MgHg2Be2Te5 (space group R3m), at 1 GPa by r2SCAN => calculated smallest valence-to-conduction band gap at the same k-point 0.997 eV
Mg2Y3Tl (space group P-3m1) by mBEEF => near-Fermi-level density of states (DOS, window half-width ≈ 0.2 eV) 0.726 states/eV per atom
Zr2MoGe2 (space group P4/mbm), on the lattice of Ti2MoGe2 by HSE06 => near-Fermi-level density of states (DOS, window half-width ≈ 0.2 eV) 0.192 states/eV per atom, polycrystalline shear modulus in the Voigt-Reuss-Hill approximation 156.8 GPa, Hill Young's modulus E_H 398.1 GPa, C11 459.2 GPa, C12 221.8 GPa, C13 202.6 GPa
CO2 (space group Pa-3), at 1 GPa by PBEsol+D3(BJ) => calculated smallest valence-to-conduction band gap at the same k-point 6.868 eV
Bi2O6Se (space group Ccce) by MACE-MPA-0 (machine-learned potential) => softest optical mode frequency at q = 0 (negative if unstable) 56.30 cm^-1
Ba6IrO (space group P-31m) by HSE06 => near-Fermi-level density of states (DOS, window half-width ≈ 0.2 eV) 0.672 states/eV per atom, polycrystalline shear modulus in the Voigt-Reuss-Hill approximation 4.26 GPa, Hill Young's modulus E_H 11.49 GPa, C11 19.92 GPa, C12 6.63 GPa, C13 5.02 GPa
CsNa2P (space group Pmmn) by PBEsol => bulk modulus K 16 GPa
Br3HgK (space group Pm-3m) by LDA => average volume per atom 32.1 Å³ per atom